First-principles data

At the r2SCAN level, W$_{4}$Tc (I4/m) shows a formation energy of 0.0 eV/atom.

At the r2SCAN level, AgSc(TeO$_{3}$)$_{2}$ (P-3) shows a formation energy of -1.6 eV/atom.

At the r2SCAN+rVV10 level, Li$_{2}$C$_{2}$O$_{4}$·8H$_{2}$O (P-1) shows a formation energy of -1.2 eV/atom.

According to r2SCAN, KSnNb2N5 (Pnma) (no spin) has a formation energy of -0.7 eV/atom.

At the r2SCAN+rVV10 level, Sc2Pd5Bi3 (Pm) shows a formation energy of -0.6 eV/atom.

According to r2SCAN+rVV10, Zr$_{2}$O$_{3}$(CO$_{3}$) (P-1) has a formation energy of -2.9 eV/atom.

At the r2SCAN+rVV10 level, MgBeSe2 (P-421m) shows a formation energy of -1.2 eV/atom.

At the r2SCAN+U level, Fe$_{2}$Ga$_{2}$VO$_{8}$ (C2/m) shows a formation energy of -2.0 eV/atom.

At the r2SCAN level, La$_{2}$Co$_{4}$Cu$_{5}$Ag (Cmmm) shows a formation energy of 0.0 eV/atom.

At the r2SCAN level, SrMo$_{2}$O$_{6}$ (R-3) shows a formation energy of -2.4 eV/atom.

According to r2SCAN+rVV10, Al$_{2}$MoO$_{6}$ (P4$_{2}$/mnm) has a formation energy of -2.8 eV/atom.

According to r2SCAN+rVV10, Bi$_{2}$NiS$_{5}$ (P-1) has a formation energy of -0.4 eV/atom.